DFT results

According to LAK on r²SCAN geometries, an O atom (bonded to 1 Ga and 3 Zn; 2.84 Å from the defect) at an O vacancy (charge 0; the missing O was bonded to 1 Ga and 2 Zn; nearest metals Ga at 1.5 Å, Zn at 1.5 Å, Zn at 1.8 Å, Ga at 3.1 Å and Zn at 3.2 Å) in amorphous Ga-Zn-O with Ga:Zn = 1:5 (remark: such values missed their lab check; a learned potential made the glass) has a quadrupole coupling C_Q of ¹⁷O of -3.22 MHz.